According to BEEF-vdW, the (110) facet of Zr-Pd compound Zr₃Pd₅ [#123] (12.2 Å thin film) has a density of electronic states g(E) within roughly 0.2 eV on either side of the Fermi level of 0.698 states/eV per atom. At the DFT (PBEsol) level, the Rh-Co-Ni compound RhCo₅Ni [#160] shows a density of electronic states g(E) within roughly 0.2 eV on either side of the Fermi level of 1.201 states/eV per atom, a spin polarization near the Fermi level of -47.83 % and a maximum spin magnetic moment on a single atom of 1.792 Bohr magnetons. At the r2SCAN meta-GGA level, the (10-10) surface of Au3Cu [R-3m] (8.2 Å film) shows a density of electronic states g(E) within roughly 0.2 eV on either side of the Fermi level of 0.292 states/eV per atom. At the HSE06 hybrid DFT level, SrPd₄Si₄ (strontium palladium silicide) [#87] shows a density of electronic states g(E) within roughly 0.2 eV on either side of the Fermi level of 0.110 states/eV per atom. At the TASK level, the (010) facet of Ta-Nb-V compound Ta₃NbV [#12] (9.1 Å thin film) shows a density of electronic states g(E) within roughly 0.2 eV on either side of the Fermi level of 1.325 states/eV per atom. According to HSE12s, the (100) facet of Ru-Al compound RuAl₈ [#139] (12.6 Å thin film) has a density of electronic states g(E) within roughly 0.2 eV on either side of the Fermi level of 0.336 states/eV per atom. According to r2SCAN meta-GGA, the (001) facet of HfCo₄Ge₆ (hafnium cobalt germanide) [#121] (8.5 Å thin film) has a density of electronic states g(E) within roughly 0.2 eV on either side of the Fermi level of 0.499 states/eV per atom. According to r2SCAN meta-GGA, a (10-10)-oriented film of Mg-La-Pd-In compound Mg₃La₃PdIn₂ (thickness ≈ 13 Å, indices referred to the ordered cell) has a density of electronic states g(E) within roughly 0.2 eV on either side of the Fermi level of 1.028 states/eV per atom. At the N12 level, the (001) facet of Sc-Pd-Au compound ScPd₄Au₅ [#2] (18.2 Å thin film) shows a density of electronic states g(E) within roughly 0.2 eV on either side of the Fermi level of 0.337 states/eV per atom. According to HSE06 hybrid DFT, the (110) facet of Ir-Zn compound Ir₃Zn₇ [#12] (14.7 Å thin film) has a density of electronic states g(E) within roughly 0.2 eV on either side of the Fermi level of 0.216 states/eV per atom. According to DFT-LDA, the (110) facet of HgSb₂ (mercury antimonide) [#141] (6.2 Å thin film) (remark: doubtful) has a density of electronic states g(E) within roughly 0.2 eV on either side of the Fermi level of 0.716 states/eV per atom. According to MS1, the Mg-Sc-Pt compound Mg₂Sc₂Pt₃ [#166] has a density of electronic states g(E) within roughly 0.2 eV on either side of the Fermi level of 0.535 states/eV per atom. At the rev-vdW-DF2 level, the (101) facet of LaCr₂P₂ (lanthanum chromium phosphide) [#139] (3.6 Å thin film) shows a density of electronic states g(E) within roughly 0.2 eV on either side of the Fermi level of 0.907 states/eV per atom, a spin polarization near the Fermi level of 3.00 % and a maximum spin magnetic moment on a single atom of 0.181 Bohr magnetons. At the HSE12 level, the (010) surface of Sr2ZnGa2 [C2/m] (9.4 Å film) shows a density of electronic states g(E) within roughly 0.2 eV on either side of the Fermi level of 0.366 states/eV per atom. At the r²SCAN+SOC level, the (110) facet of Au-Cu compound AuCu [#221] (4.3 Å thin film) (remark: doubtful) shows a density of electronic states g(E) within roughly 0.2 eV on either side of the Fermi level of 0.368 states/eV per atom. At the r2SCAN meta-GGA level, the (001) facet of Rh-Ni compound Rh₅Ni₄ [#139] (3.6 Å thin film) (remark: doubtful) shows a density of electronic states g(E) within roughly 0.2 eV on either side of the Fermi level of 1.278 states/eV per atom. According to r2SCAN meta-GGA, a (001) film of Fe3Pt2 (about 9 Å thick ({100} on the underlying cubic axes)) has a density of electronic states g(E) within roughly 0.2 eV on either side of the Fermi level of 0.793 states/eV per atom, a spin polarization near the Fermi level of -58.93 % and a maximum spin magnetic moment on a single atom of 3.205 Bohr magnetons. According to DFT (PBEsol), the (10-10) facet of Nb-Mo-Co compound NbMoCo₄ [#164] (12.1 Å thin film) has a density of electronic states g(E) within roughly 0.2 eV on either side of the Fermi level of 1.393 states/eV per atom, a spin polarization near the Fermi level of -5.05 % and a maximum spin magnetic moment on a single atom of 1.061 Bohr magnetons. According to DFT-LDA, YNiGe₂ (yttrium nickel germanide) [#63] has a density of electronic states g(E) within roughly 0.2 eV on either side of the Fermi level of 0.412 states/eV per atom. According to WC, a (010) film of Ca3PdCu (about 8 Å thick (on the ordered crystal's own axes), with Sr for the outermost Ca) has a density of electronic states g(E) within roughly 0.2 eV on either side of the Fermi level of 0.526 states/eV per atom. At the DFT (PBEsol) level, the (100) facet of Ta-Ni compound Ta₂Ni₃ [#129] (9.4 Å thin film) shows a density of electronic states g(E) within roughly 0.2 eV on either side of the Fermi level of 0.871 states/eV per atom. At the HSE06 hybrid DFT level, a (100) film of Y2IrSi2 (about 13 Å thick (on the ordered crystal's own axes), with Lu for the outermost Y) shows a density of electronic states g(E) within roughly 0.2 eV on either side of the Fermi level of 0.447 states/eV per atom. At the rev-vdW-DF2 level, V3C2 [R-3c] shows a density of electronic states g(E) within roughly 0.2 eV on either side of the Fermi level of 0.681 states/eV per atom. At the DFT (PBEsol) level, a (110)-oriented film of Co-Pt-Cu-Al compound CoPtCuAl₅ (≈8 Å thick, Al → Ni substitution at the outermost Al sites) shows a density of electronic states g(E) within roughly 0.2 eV on either side of the Fermi level of 0.690 states/eV per atom, a spin polarization near the Fermi level of -31.13 % and a maximum spin magnetic moment on a single atom of 1.436 Bohr magnetons.